formula & system & theory & remark & result \\
\hline
V_O + Cl near the interface of a-HfO2 on a-InGaZnO4 & 0.0 Å into the a-HfO2 from interface 1 & r2SCAN & one site in one model; includes a wider rearrangement of the stack; not checked against measurements & binding energy (positive if bound) relative to a free Cl atom (charge +1 before and after) 6.03 eV \\
SiO2/Si0.75Ge0.25(110) strained to Si & Si dangling bond (backed by three Si, a centre of the Pb family) with added Cl near the interface, Si0.75Ge0.25 side of interface 2, d = 0.8 Å & HISS & one site in one model; the site was built around H, so may be tight; a lower structure may be missing; not checked against measurements & binding energy (positive if bound) relative to a free Cl atom (charge 0 before and after) 3.00 eV; binding energy (positive if bound) relative to a free Cl atom (Fermi level at the VBM of Si0.75Ge0.25) 2.98 eV; binding energy (positive if bound) relative to a free Cl atom (Fermi level at mid-gap of Si0.75Ge0.25) 3.00 eV; binding energy (positive if bound) relative to a free Cl atom (Fermi level at the CBM of Si0.75Ge0.25) 3.00 eV \\
oxygen vacancy with Cl added, close to the interface between Al2O3 and As-terminated In0.5Ga0.5As(001) & 1.0 Å into the amorphous Al2O3 from interface 1, the upper (001) face of In0.5Ga0.5As terminated in arsenic, against Al2O3 & HISS & one site in one model; includes a wider rearrangement of the stack; not checked against measurements & binding energy (positive if bound) relative to a free Cl atom (charge 0 before and after) 1.61 eV; binding energy (positive if bound) relative to a free Cl atom (Fermi level at the VBM of In0.5Ga0.5As) 2.68 eV; binding energy (positive if bound) relative to a free Cl atom (Fermi level at mid-gap of In0.5Ga0.5As) 2.26 eV \\
V_O + Cl near the interface of a-La2O3 on a-SiO2 & 1.8 Å into the a-La2O3 from interface 1 & r2SCAN & one site in one model; a lower electronic state wasn't relaxed; not checked against measurements & binding energy (positive if bound) relative to a free Cl atom (charge 0 before and after) 5.56 eV; binding energy (positive if bound) relative to a free Cl atom (Fermi level at the CBM of amorphous La2O3) 5.56 eV \\
Ga dangling bond with three N back-bonds plus an added Cl atom near the interface between SiO2 and the polar faces of Al0.25Ga0.75N & 0.5 Å deep in Al0.25Ga0.75N, measured from interface 1, its cation face (0001) adjoining SiO2 & HSE06 & one site in one model; the site was built around H, so may be tight; a lower structure may be missing; the passivant also bonds to other atoms; not checked against measurements & binding energy (positive if bound) relative to a free Cl atom (charge 0 before and after) 4.43 eV; binding energy (positive if bound) relative to a free Cl atom (Fermi level at the VBM of Al0.25Ga0.75N) 1.27 eV; binding energy (positive if bound) relative to a free Cl atom (Fermi level at mid-gap of Al0.25Ga0.75N) 3.13 eV; binding energy (positive if bound) relative to a free Cl atom (Fermi level at the CBM of Al0.25Ga0.75N) 4.38 eV \\
Ga dangling bond with three N back-bonds plus an added Cl atom near the interface between SiO2 and the polar faces of GaN & Ga-face GaN(0001)/SiO2, interface no. 1, 0.6 Å on the GaN side & r2SCAN & one site in one model; the site was built around H, so may be tight; a lower structure may be missing; the passivant also bonds to other atoms; not checked against measurements & binding energy (positive if bound) relative to a free Cl atom (charge +1 before and after) 1.17 eV \\
Ge dangling bond backed by Si_2Ge, with added Cl, in the interface region of SiO2 on a strain-relaxed Si0.25Ge0.75(001) substrate & Si0.25Ge0.75 side of interface 1, d = 0.9 Å & HSE06 & one site in one model; the site was built around H, so may be tight; a lower structure may be missing; not checked against measurements & binding energy (positive if bound) relative to a free Cl atom (charge 0 before and after) 3.41 eV; binding energy (positive if bound) relative to a free Cl atom (Fermi level at the VBM of Si0.25Ge0.75) 3.41 eV; binding energy (positive if bound) relative to a free Cl atom (Fermi level at mid-gap of Si0.25Ge0.75) 3.21 eV; binding energy (positive if bound) relative to a free Cl atom (Fermi level at the CBM of Si0.25Ge0.75) 2.80 eV \\
SiO2/Si0.5Ge0.5(001) strained to Si & Si dangling bond (backed by two Si and one Ge, a centre of the Pb family) with added Cl near the interface, Si0.5Ge0.5 side of interface 1, d = 0.9 Å & r2SCAN & one site in one model; the site was built around H, so may be tight; a lower structure may be missing; not checked against measurements & binding energy (positive if bound) relative to a free Cl atom (charge 0 before and after) 3.95 eV; binding energy (positive if bound) relative to a free Cl atom (Fermi level at the VBM of Si0.5Ge0.5) 3.95 eV; binding energy (positive if bound) relative to a free Cl atom (Fermi level at mid-gap of Si0.5Ge0.5) 3.84 eV; binding energy (positive if bound) relative to a free Cl atom (Fermi level at the CBM of Si0.5Ge0.5) 3.63 eV \\